Calculations on Ir2Ag3 (R-3m, no. 166) with SevenNet-l3i5 (machine-learned potential) yield a lowest optical phonon at the zone centre (negative if imaginary) of 25.83 cm⁻¹.
Calculations on pyrite-type tin dioxide (Pa-3, no. 205) (+2.25% shear strain between [110] and [001]) with GGA-PBEsol yield a lowest optical phonon at the zone centre (negative if imaginary) of 88.59 cm⁻¹.
With rVV10, we obtain for VSn2S3Se3 (R3) a lowest optical phonon at the zone centre (negative if imaginary) of 49.18 cm⁻¹.
Calculations on CsSnH (Ama2, no. 40) with BEEF-vdW yield a lowest optical phonon at the zone centre (negative if imaginary) of 33.75 cm⁻¹.
With r²SCAN, we obtain for Al3PSb2 (I-4m2, no. 119) a lowest optical phonon at the zone centre (negative if imaginary) of 66.53 cm⁻¹, a mean lattice thermal conductivity at 300 K of 32.91 W/(m K), a lattice thermal conductivity across the c axis at 300 K of 36.33 W/(m K) and a mean lattice thermal conductivity at 300 K with a single isotope of each element of 33.70 W/(m K).
Calculations on LiRhS2 (P-3m1) with PET-MAD-S 1.6 (machine-learned potential) yield a lowest optical phonon at the zone centre (negative if imaginary) of 195.9 cm⁻¹.
Calculations on CuGaTe2 (P-4m2) with HSE06 yield a lowest optical phonon at the zone centre (negative if imaginary) of 57.27 cm⁻¹.
With HSE06, we obtain for Cd3ZnSe4 (Amm2, no. 38) (+2.4% shear strain between [010] and [100]) a lowest optical phonon at the zone centre (negative if imaginary) of 37.43 cm⁻¹.
Calculations on RbK3S2 (P-4m2) with r²SCAN yield a lowest optical phonon at the zone centre (negative if imaginary) of 67.41 cm⁻¹, a mean lattice thermal conductivity at 300 K of 1.978 W/(m K), a lattice thermal conductivity across the c axis at 300 K of 2.072 W/(m K), a lattice thermal conductivity along the c axis at 300 K of 1.789 W/(m K) and a mean lattice thermal conductivity at 300 K with a single isotope of each element of 1.983 W/(m K).
Calculations on Mg2HfZr7Zn2 (I4mm, no. 107) (+3% uniaxial strain along [001]) with GGA-PBEsol yield a lowest optical phonon at the zone centre (negative if imaginary) of 67.29 cm⁻¹.
With PET-OMAD-S (machine-learned potential), we obtain for AgZn2Al (Pmmn, no. 59) a lowest optical phonon at the zone centre (negative if imaginary) of 47.67 cm⁻¹.
Calculations on Ba2CoGa (R3m, no. 160) (+0.5% uniaxial strain along [11-20]) with r²SCAN yield a lowest optical phonon at the zone centre (negative if imaginary) of 30.70 cm⁻¹.
With GGA-PBEsol, we obtain for YCu2Al3 (P6/mmm, no. 191) (+1.5% shear strain between [0001] and [11-20]) a lowest optical phonon at the zone centre (negative if imaginary) of 122.8 cm⁻¹.
Calculations on Ru3Al5 (Amm2, no. 38) with MACE-MPA-0 (machine-learned potential) yield a lowest optical phonon at the zone centre (negative if imaginary) of 65.69 cm⁻¹.
With GGA-PBEsol, we obtain for PtNiGe (P4/nmm, no. 129) a lowest optical phonon at the zone centre (negative if imaginary) of 73.19 cm⁻¹, a resistivity from phonons at 300 K (in the basal plane) of 10.68 μΩ cm, a resistivity from phonons at 300 K (along c) of 14.52 μΩ cm, an electron-phonon coupling constant λ of 0.112 and an electrons' mean free path at 300 K of 25.72 nm.
Calculations on hexagonal Ni3Sn (+2.4% uniaxial strain along [1-100], other dimensions held) with MACE-MPA-0 (machine-learned potential) yield a lowest optical phonon at the zone centre (negative if imaginary) of 87.22 cm⁻¹.
With MACE-MPA-0 (machine-learned potential), we obtain for Ba2Mg2As2O (I4/mmm, no. 139) a lowest optical phonon at the zone centre (negative if imaginary) of 62.24 cm⁻¹.
Calculations on AlSeI (C2/m) with rVV10 yield a lowest optical phonon at the zone centre (negative if imaginary) of 31.69 cm⁻¹.
Calculations on BeZnS2 (Pmc21, no. 26) with PBEsol+U yield a lowest optical phonon at the zone centre (negative if imaginary) of 77.67 cm⁻¹.
Calculations on YScPdZn (Amm2, no. 38) with GGA-PBEsol yield a lowest optical phonon at the zone centre (negative if imaginary) of 94.84 cm⁻¹.
Calculations on Ca3Sb2S4Te2 (R-3m, no. 166) (+1.5% biaxial strain in the (0001) plane) with HSE06+D3(BJ) yield a lowest optical phonon at the zone centre (negative if imaginary) of 29.19 cm⁻¹.
With r²SCAN, we obtain for Ni6HfAl (P-6m2) a lowest optical phonon at the zone centre (negative if imaginary) of 98.35 cm⁻¹.
Calculations on MoPt2Zn (P4/mmm, no. 123) with GGA-PBEsol yield a lowest optical phonon at the zone centre (negative if imaginary) of 93.15 cm⁻¹.
With SevenNet-0 (machine-learned potential), we obtain for BaCuIn3 (Pm-3m) a lowest optical phonon at the zone centre (negative if imaginary) of -32.08 cm⁻¹.
With HSE06, we obtain for Lu2In3Ga3N8 (P3m1, no. 156) (on the lattice of Sc2In3Ga3N8) a lowest optical phonon at the zone centre (negative if imaginary) of 31.83 cm⁻¹.
With LDA, we obtain for TlAl3P4 (P3m1, no. 156) a lowest optical phonon at the zone centre (negative if imaginary) of 46.22 cm⁻¹.
Calculations on Rb2PBr5 (I4mm, no. 107) with PBEsol+D3(BJ) yield a lowest optical phonon at the zone centre (negative if imaginary) of 22.08 cm⁻¹.
Calculations on NaCa4B3N6 (Im-3m, no. 229) with rVV10 yield a lowest optical phonon at the zone centre (negative if imaginary) of 114.9 cm⁻¹.
Calculations on NaLiIn2Se4 (I-4, no. 82) (on the lattice of NaLiGa2Se4) with r²SCAN yield a lowest optical phonon at the zone centre (negative if imaginary) of 48.05 cm⁻¹, a mean electronic relative permittivity of 5.225, a long-wavelength refractive index (mean over directions) of 2.286 and a birefringence (extraordinary less ordinary index) of -0.003.
Calculations on TaNbO2Br4I2 (Cm, no. 8) (+0.8% uniaxial strain along [001]) with SevenNet-0+D3(BJ) (machine-learned potential) yield a lowest optical phonon at the zone centre (negative if imaginary) of -108.5 cm⁻¹.
With PET-MAD-S 1.6 (machine-learned potential), we obtain for CuAgHgSnS4 (I-4) (+2.25% biaxial strain in the (001) plane, other dimensions held) a lowest optical phonon at the zone centre (negative if imaginary) of 39.00 cm⁻¹.
Calculations on HgCu4 (I4/m) with r²SCAN yield a lowest optical phonon at the zone centre (negative if imaginary) of 103.5 cm⁻¹.